BaCa₂Bi₂ (P-3m1)
functional: LDA
directionally averaged hole effective mass (harmonic mean): 0.335 m_e

YGe₂TaO₈ (I-4m2)
functional: LDA
directionally averaged hole effective mass (harmonic mean): 2.553 m_e

PNSe (I2₁2₁2₁)
functional: PBEsol
directionally averaged hole effective mass (harmonic mean): 0.861 m_e
GH: 26.01 GPa
aggregate Young's modulus Y (VRH): 60.17 GPa
polycrystalline Poisson's ratio ν (Hill average): 0.157
longitudinal wave velocity of the polycrystalline aggregate: 4.238 km s⁻¹

SrHfAs2O8 (P-3m1)
functional: AM05+U
directionally averaged hole effective mass (harmonic mean): 2.251 m_e

Zn₃Cd₂In₂S₈ (F222)
functional: r2SCAN
directionally averaged hole effective mass (harmonic mean): 0.567 m_e
highest Γ-point phonon frequency of the simulation cell: 333.3 cm-1
mixing enthalpy with respect to I-4m2 Zn₅In₂S₈ and I-4m2 Cd₅In₂S₈: 7.862 meV atom⁻¹

LiScRhP (F-43m)
functional: r2SCAN
directionally averaged hole effective mass (harmonic mean): 0.306 m_e

CsRbCdSnCl6 (R3)
functional: PBEsol
directionally averaged hole effective mass (harmonic mean): 0.648 m_e

ordered CaIn₁.₅Ga₀.₅Te₄ (Pm)
functional: r2SCAN
directionally averaged hole effective mass (harmonic mean): 0.512 m_e

Na₂PtI₂Br₄ (P-1)
functional: r²SCAN+D3(BJ)
remark: doubtful
directionally averaged hole effective mass (harmonic mean): 2.342 m_e

Ba3SSe2 (P-3m1)
functional: PBEsol
directionally averaged hole effective mass (harmonic mean): 0.488 m_e
GH: 23.79 GPa
aggregate Young's modulus Y (VRH): 60.11 GPa
elastic modulus C11: 72.16 GPa
elastic modulus C12: 23.38 GPa

Sc₄GeO₈ (C2/m)
functional: r²SCAN+rVV10
remark: doubtful
directionally averaged hole effective mass (harmonic mean): 6.435 m_e

K₂NaInI₄ (P2/m)
functional: mBEEF
directionally averaged hole effective mass (harmonic mean): 1.337 m_e